NiAl(110) (clean surface), surface Al atom (bonded to 6 Ni and 2 Al, and to N of the adsorbate; 0.3 Å above the adsorbate-free surface's top heavy atom; one of 2 alike) beside intact adsorbed SiMe2(NMe2)2, θ = 1.08 nm⁻²
functional: r²SCAN+rVV10
shortest Al–Ni bond length: 2.51 angstrom
longest Al–Ni bond length: 2.75 angstrom
shortest Al–Al bond length: 2.85 angstrom
d_max(Al–Al): 2.89 angstrom
substrate–adsorbate bond distance d(Al–N): 2.31 angstrom